Simulation summary

With PBE0-D3(BJ)//ωB97X-D3(BJ), we obtain for gaseous WI5⁺ (singlet, cation of: tungsten pentaiodide) (remark: a ground state's spin is unsure; the ion may have a lower form) a triplet energy relative to the singlet (without ZPE) of 0.19 eV.
Calculations on gaseous Ta(NEt2)3 (name: tris(diethylamido)tantalum) with PBE0-D3(BJ)//ωB97X-D3(BJ) yield a triplet energy relative to the singlet (without ZPE) of 0.13 eV.
With B2GP-PLYP-D3(BJ)//ωB97X-D3(BJ), we obtain for gaseous Mn(CO)5⁺ (singlet, cation of: pentacarbonylmanganese) a triplet energy relative to the singlet (without ZPE) of 0.79 eV.
With B2GP-PLYP-D3(BJ)//ωB97X-D3(BJ), we obtain for gaseous Ir(Me-amd) (name: (N,N'-dimethylacetamidinato)iridium) a triplet energy relative to the singlet (without ZPE) of 0.45 eV.
Calculations on gaseous Mo(C4H6)(CO) (name: (butadiene)(carbonyl)molybdenum) with ωB97M-V//ωB97X-D3(BJ) yield a triplet energy relative to the singlet (without ZPE) of 0.25 eV.
Calculations on gaseous TaCl2(NMe2) (name: dichloro(dimethylamido)tantalum) with B2GP-PLYP-D3(BJ)//ωB97X-D3(BJ) (remark: a ground state's spin is unsure) yield a triplet energy relative to the singlet (without ZPE) of 0.09 eV.
With B2GP-PLYP-D3(BJ)//ωB97X-D3(BJ), we obtain for gaseous Mo(OMe)4 (name: tetramethoxomolybdenum) (remark: a ground state's spin is unsure) a triplet energy relative to the singlet (without ZPE) of 0.05 eV.
With B2GP-PLYP-D3(BJ)//ωB97X-D3(BJ), we obtain for gaseous Ru(CO)2 (name: dicarbonylruthenium) a triplet energy relative to the singlet (without ZPE) of 0.43 eV.
Calculations on gaseous Rh(CO)(PF3)⁺ (singlet, cation of: carbonyl(trifluorophosphine)rhodium) with B2GP-PLYP-D3(BJ)//ωB97X-D3(BJ) yield a triplet energy relative to the singlet (without ZPE) of 0.42 eV.
With B2GP-PLYP-D3(BJ)//ωB97X-D3(BJ), we obtain for gaseous IrO2F2⁺ (singlet, cation of: difluorodioxoiridium) a triplet energy relative to the singlet (without ZPE) of 1.32 eV.
Calculations on gaseous RuOI⁺ (singlet, cation of: iodooxoruthenium) with r2SCAN-D4//ωB97X-D3(BJ) (remark: the triplet is spin-contaminated, so the true gap may differ much; a ground state's spin is unsure) yield a triplet energy relative to the singlet (without ZPE) of 0.01 eV.
With PBE0-D3(BJ)//ωB97X-D3(BJ), we obtain for gaseous WCp(CO)⁻ (singlet, anion of: carbonyl(cyclopentadienyl)tungsten) (remark: a ground state's spin is unsure; the ion may have a lower form) a triplet energy relative to the singlet (without ZPE) of -0.01 eV and a relative electronic energy of the quintet (singlet = 0) of 0.08 eV.
Calculations on gaseous Ru(allyl)(cod)⁺ (singlet, cation of: (allyl)(1,5-cyclooctadiene)ruthenium) with r2SCAN-D4//ωB97X-D3(BJ) yield a triplet energy relative to the singlet (without ZPE) of 0.32 eV.
With B2GP-PLYP-D3(BJ)//ωB97X-D3(BJ), we obtain for gaseous MoCl4I⁺ (singlet, cation of: tetrachloroiodomolybdenum) (remark: a ground state's spin is unsure) a triplet energy relative to the singlet (without ZPE) of 0.71 eV.
Calculations on gaseous IrF2(NH2) (name: amidodifluoroiridium) with B2GP-PLYP-D3(BJ)//ωB97X-D3(BJ) yield a triplet energy relative to the singlet (without ZPE) of 0.26 eV.
Calculations on gaseous Mo(CO)(NO)⁻ (singlet, anion of: carbonyl(nitrosyl)molybdenum) with ωB97M-V//ωB97X-D3(BJ) (remark: the triplet is spin-contaminated, so the true gap may differ much; spin-contaminated) yield a triplet energy relative to the singlet (without ZPE) of 0.15 eV.
With r2SCAN-D4//ωB97X-D3(BJ), we obtain for gaseous Ta(NEt2)2⁺ (singlet, rearranged, cation of: bis(diethylamido)tantalum) (remark: a ground state's spin is unsure) a triplet energy relative to the singlet (without ZPE) of -0.01 eV.
With B2GP-PLYP-D3(BJ)//ωB97X-D3(BJ), we obtain for gaseous MoO(OMe)2 (name: dimethoxooxomolybdenum) (remark: a ground state's spin is unsure) a triplet energy relative to the singlet (without ZPE) of 0.15 eV.
With B2GP-PLYP-D3(BJ)//ωB97X-D3(BJ), we obtain for gaseous ZrCl2(NEtMe)⁻ (singlet, anion of: dichloro(ethylmethylamido)zirconium) a triplet energy relative to the singlet (without ZPE) of 0.28 eV.
With ωB97M-V//ωB97X-D3(BJ), we obtain for gaseous OsOF2 (name: difluorooxoosmium) a triplet energy relative to the singlet (without ZPE) of 0.25 eV.
With PBE0-D3(BJ)//ωB97X-D3(BJ), we obtain for gaseous RuOBr2 (name: dibromooxoruthenium) (remark: a ground state's spin is unsure) a triplet energy relative to the singlet (without ZPE) of 0.06 eV.
Calculations on gaseous OsOF⁺ (singlet, cation of: fluorooxoosmium) with B2GP-PLYP-D3(BJ)//ωB97X-D3(BJ) (remark: a ground state's spin is unsure) yield a triplet energy relative to the singlet (without ZPE) of 0.19 eV.
Calculations on gaseous HfCp2F⁻ (singlet, anion of: bis(cyclopentadienyl)fluorohafnium) with B2GP-PLYP-D3(BJ)//ωB97X-D3(BJ) yield a triplet energy relative to the singlet (without ZPE) of 0.78 eV.
Calculations on gaseous Ru(Me-amd)(CO)2⁺ (singlet, cation of: dicarbonyl(N,N'-dimethylacetamidinato)ruthenium) with ωB97M-V//ωB97X-D3(BJ) (remark: a ground state's spin is unsure) yield a triplet energy relative to the singlet (without ZPE) of 0.04 eV.